DFT results

Crystal  Symmetry  Functional  Relative change in cell volume on going from DFT to auxiliary-field QMC [%]
sodium tetrafluoroaluminate  Cmcm, orthorhombic  AFQMC on the volume (against r²SCAN+rVV10)  2.4